Calculated properties

Q: What does hybrid DFT (HSE06) give for C on Si's site next to P on Si's site in alpha-quartz SiO2 [P3221] (charge 0, spin 1/2, about C1 symmetry, nucleus: O with 2 Si at 1.60 Å, 2.89 Å from the atom with the most spin) (remark: this charge is never the stable one)?
A: The Fermi contact hyperfine coupling a<sub>iso</sub> of ¹⁷O is -20.5 MHz, the anisotropic ¹⁷O hyperfine coupling constant b (A∥ = a + 2b) is -2.71 MHz, the ¹⁷O quadrupolar coupling constant C<sub>Q</sub> is -5.54 MHz, the electric field gradient asymmetry parameter is 0.12, the net spin within the atom's Voronoi cell is 0.027 electrons and the s-projected spin magnetization within the atom's PAW sphere is 0.002 electrons.

Task: estimate the r2SCAN on HSE06 geometries result for a vacancy of Al in theta-Al2O3 [C2/m] (charge 0, spin 3/2, on the Al site with 4 O at a mean 1.77 Å, about C2 symmetry, nucleus: O with 3 Al at 1.80 to 1.93 Å, 3.06 Å from the atom with the most spin, mean of 2 alike) (remark: the ground state is unsure; in a test radical the isotropic part was over 25% off the all-electron value).
Answer: Fermi contact hyperfine coupling a<sub>iso</sub> of ¹⁷O -23.9 MHz and anisotropic ¹⁷O hyperfine coupling constant b (A∥ = a + 2b) -25.2 MHz

Q: What does PBEsol on HSE06 geometries give for Mn on Hf's site in monoclinic HfO2 [P21/c] (charge -1, spin 2, about C1 symmetry, nucleus: O with 2 Hf at 1.99 to 2.06 Å and 1 Mn at 2.15 Å, 2.15 Å from the atom with the most spin)?
A: The Fermi contact hyperfine coupling a<sub>iso</sub> of ¹⁷O is -13.9 MHz, the anisotropic ¹⁷O hyperfine coupling constant b (A∥ = a + 2b) is -2.01 MHz, the ¹⁷O quadrupolar coupling constant C<sub>Q</sub> is -1.21 MHz and the net spin within the atom's Voronoi cell is 0.081 electrons.

Q: What does hybrid DFT (HSE06) give for interstitial N in monoclinic ZrO2 [P21/c] (charge -2, spin 1/2, about C1 symmetry, nucleus: O with 3 Zr at 2.04 to 2.15 Å, 2.51 Å from the atom with the most spin) (remark: this charge is never the stable one)?
A: The Fermi contact hyperfine coupling a<sub>iso</sub> of ¹⁷O is -12.5 MHz, the anisotropic ¹⁷O hyperfine coupling constant b (A∥ = a + 2b) is -7.27 MHz, the net spin within the atom's Voronoi cell is 0.042 electrons, the s-projected spin magnetization within the atom's PAW sphere is 0.002 electrons and the p-projected spin magnetization within the atom's PAW sphere is 0.034 electrons.